Simulation summary

According to r2SCAN, an In atom (bonded to 6 O; to 5 O without the defect; 3.90 Å from the defect) at an O vacancy (charge +2; the missing O was bonded to 3 In and 1 Zn; nearest metals In at 2.3 Å, In at 2.3 Å, In at 2.4 Å, Zn at 2.8 Å and Zn at 3.3 Å) in amorphous In-Ga-Zn oxide (In:Ga:Zn = 2:1:3) (remark: such values missed their lab check, which had only other elements; a learned potential made the glass) has a quadrupole coupling C_Q of ¹¹⁵In of -201 MHz and a field-gradient asymmetry η of 0.84.

According to r2SCAN, an In atom (neighbours O at 2.19, 2.20, 2.20, 2.29 and 2.63 Å; H at 1.76 Å; nearest metal Zn at 3.03 Å; 1.76 Å from the defect) at an O vacancy holding two H (charge 0; as two H on metals; the missing O was bonded to 2 In and 2 Zn; nearest metals In at 2.0 Å, Zn at 2.0 Å, Zn at 2.2 Å, In at 2.7 Å and Ga at 3.3 Å) in InGaZnO$_4$ (amorphous, quench rate = 3 K/ps) (remark: such values missed their lab check, which had only other elements; a learned potential made the glass) has a quadrupole coupling C_Q of ¹¹⁵In of -330 MHz and a field-gradient asymmetry η of 0.39.

According to LAK on r2SCAN geometries, an In atom (bonded to 6 O; 3.50 Å from the defect) at interstitial H (charge +1; as a hydroxyl; nearest metals In at 2.6 Å, In at 2.6 Å, In at 2.8 Å, Ga at 2.8 Å and Ga at 3.0 Å) in non-crystalline In-Ga oxide of metal composition In:Ga = 2:1 (remark: such values missed their lab check, which had only other elements; a learned potential made the glass; the sign means little, as η is near 1) has a quadrupole coupling C_Q of ¹¹⁵In of 210 MHz.

According to r2SCAN, an In atom (with a share of the trapped electrons; neighbours O at 2.10, 2.12, 2.26 and 2.57 Å; nearest metal Ga at 2.72 Å; 1.48 Å from the defect) at an O vacancy with one H 3.3 Å away (charge -1; as H on metal; the missing O was bonded to 2 Ga and 1 Zn; the metals nearest to the vacant site are In at 1.5 Å, Ga at 1.8 Å, Zn at 2.1 Å, In at 3.2 Å and Ga at 3.3 Å) in amorphous 1:2:1 indium-gallium-zinc oxide (remark: such values missed their lab check, which had only other elements; a learned potential made the glass; metals trap two of the electrons, and in HSE06 such forms are almost never as stable as charge +1) has a quadrupole coupling C_Q of ¹¹⁵In of -343 MHz and a field-gradient asymmetry η of 0.64.

At the LAK on r2SCAN geometries level, an In atom (bonded to 5 O; 3.89 Å from the defect) at an O vacancy (charge +2; the missing O was bonded to 4 In; nearest metals In at 2.3 Å, In at 2.5 Å, In at 2.5 Å, In at 2.7 Å and In at 3.7 Å) in amorphous In2O3 (remark: such values missed their lab check, which had only other elements; a learned potential made the glass) shows a quadrupole coupling C_Q of ¹¹⁵In of -224 MHz.

According to LAK on r2SCAN geometries, an In atom (bonded to 5 O; 3.86 Å from the defect) at an O vacancy (charge +2; the missing O was bonded to 4 In; nearest metals In at 2.4 Å, In at 2.5 Å, In at 2.5 Å, In at 2.7 Å and Zn at 3.5 Å) in non-crystalline In-Zn oxide of metal composition In:Zn = 2:1 (remark: such values missed their lab check, which had only other elements; a learned potential made the glass) has a quadrupole coupling C_Q of ¹¹⁵In of 398 MHz.

At the HSE06 on r2SCAN geometries level, an In atom (bonded to 5 O; 3.94 Å from the defect) at interstitial H (charge -1; as H on metal; nearest metals Zn at 1.6 Å, Zn at 1.8 Å, Zn at 2.2 Å, Zn at 3.3 Å and Zn at 3.3 Å) in amorphous In-Zn oxide (In:Zn = 1:5) (remark: such values missed their lab check, which had only other elements; a learned potential made the glass; usually not the lowest form at this charge; includes a lasting rearrangement of the glass) shows a quadrupole coupling C_Q of ¹¹⁵In of 349 MHz.

According to HSE06 on r2SCAN geometries, an In atom (bonded to 6 O at 2.10 to 2.39 Å) in amorphous 5:1:3 indium-gallium-zinc oxide (melt-quench model no. 6, without defects) (remark: such values missed their lab check, which had only other elements; a learned potential made the glass; the sign means little, as η is near 1) has a quadrupole coupling C_Q of ¹¹⁵In of -189 MHz.

According to HSE06 on r2SCAN geometries, an In atom (bonded to 5 O at 2.08 to 2.28 Å) in amorphous In-Ga-Zn oxide (In:Ga:Zn = 3:1:1) (defect-free, quenched sample 8) (remark: such values missed their lab check, which had only other elements; a learned potential made the glass) has a quadrupole coupling C_Q of ¹¹⁵In of 208 MHz.

At the r2SCAN level, an In atom (neighbours O at 2.05, 2.09, 2.14, 2.18, 2.23 and 2.26 Å; nearest metal In at 3.06 Å; 2.78 Å from the defect) at interstitial H (charge +1; as a hydroxyl; nearest metals Zn at 2.5 Å, In at 2.7 Å, In at 2.8 Å, In at 2.8 Å and In at 3.4 Å) in amorphous 10:1:1 indium-gallium-zinc oxide (remark: such values missed their lab check, which had only other elements; a learned potential made the glass) shows a quadrupole coupling C_Q of ¹¹⁵In of 223 MHz and a field-gradient asymmetry η of 0.44.

At the LAK on r2SCAN geometries level, an In atom (bonded to 4 O; 3.24 Å from the defect) at an O vacancy holding two H (charge 0; as two H on metals; the missing O was bonded to 3 Ga; nearest metals Ga at 2.1 Å, Ga at 2.3 Å, Ga at 2.9 Å, Zn at 3.0 Å and Ga at 3.2 Å) in amorphous 1:4:1 indium-gallium-zinc oxide (remark: such values missed their lab check, which had only other elements; a learned potential made the glass; includes a lasting rearrangement of the glass) shows a quadrupole coupling C_Q of ¹¹⁵In of 202 MHz.

At the LAK on r2SCAN geometries level, an In atom (bonded to 6 O; 2.71 Å from the defect) at an O vacancy holding two H (charge +2; as one H on metal and a hydroxyl; the missing O was bonded to 3 In and 1 Zn; nearest metals In at 2.1 Å, In at 2.3 Å, Zn at 2.3 Å, In at 2.6 Å and Ga at 3.3 Å) in amorphous 4:1:1 indium-gallium-zinc oxide (remark: such values missed their lab check, which had only other elements; a learned potential made the glass) shows a quadrupole coupling C_Q of ¹¹⁵In of -144 MHz.